Ba2TiSnO6 [#99] | DFT-LDA | formation energy: -3.04 eV/atom
GeBi2SeTe3 [#160] | rev-vdW-DF2 | formation energy: -0.04 eV/atom
LiCuIn2F8 [C2/m] | MS2 (remark: doubtful: it includes the strain energy of another functional's geometry) | formation energy: -2.17 eV/atom
YSc2AlN4 [#12] | GGA-PBE | formation energy: -1.53 eV/atom
NiCuAl [#44] | GGA-PBE | formation energy: -0.35 eV/atom
CdMnTe2 [#164] | DFT-LDA | formation energy: 0.04 eV/atom
Mg3Sn2PbS3Se3 [#8] | PET-OMat-S (machine-learned potential) | formation energy: -0.85 eV/atom
ordered Sn0.1Ge0.1Si0.8C [#6] | vdW-DF-cx (remark: doubtful: it includes the strain energy of another functional's geometry) | formation energy: -0.06 eV/atom
alpha-cristobalite germanium dioxide | r²SCAN | formation energy: -1.75 eV/atom [measured: GeO2 (hexagonal, P3121): formation enthalpy = -557.82 kJ/mol (298 K)]
TiBr3Cl [#5] | r²SCAN (remark: doubtful: it includes the strain energy of another functional's geometry) | formation energy: -1.56 eV/atom
GaAl5As6 [#25] | PET-MAD-S 1.6 (machine-learned potential) | formation energy: -0.59 eV/atom
Y2ScInAlN5 [Imm2] | DFT-LDA (remark: doubtful: it includes the strain energy of another functional's geometry) | formation energy: -1.68 eV/atom
CaGa2Sb2 [#166] | PET-MAD-S 1.6 (machine-learned potential) | formation energy: -0.56 eV/atom
SrSnP [#129] | SevenNet-l3i5 (machine-learned potential) | formation energy: -0.76 eV/atom
NbSe2 [P63/mmc] | PBE+D3(BJ) | formation energy: -0.85 eV/atom
ordered Si0.25Ge0.75S2 [#5] | GGA-PBEsol | formation energy: -0.36 eV/atom